[SOGGA] TiNbGe (space group P-62m), neutral vacant niobium site (VNb), 27-atom cell, from the pure elements (remark: doubtful: it includes the strain energy of another functional's geometry): defect formation energy = 3.01 eV
[DFT (LDA)] antiperovskite Co4N, magnesium at the cobalt position (MgCo) (12-fold site), 6.25% Mg: density of states within about 0.4 eV of the Fermi level = 1.158 states/eV per atom, spin polarisation near the Fermi level = -53.45 %, net spin moment of the cell = 20.66 μB, largest spin moment on one atom = 1.887 μB
[HSEsol] MgCd2Hg2S5 (space group Imm2), (100) facet, 6.2 Å film: calculated smallest direct gap = 1.940 eV
[DFT (PBEsol)] Ti4InSbN2 (space group P-6m2): density of states within about 0.4 eV of the Fermi level = 0.605 states/eV per atom